Simulation summary

Ba-Zn-In compound BaZnIn4 in No. 11 / HSE06 / density of states within about 0.4 eV of the Fermi level 0.361 states/eV per atom
titanium vanadium silicide Ti3VSi8 in No. 5, substitutional Ga impurity at the Si site (Ga_Si) (site 5 of 6), site fraction 1/24 / SevenNet-0 (machine-learned potential) / substitution energy 0.43 eV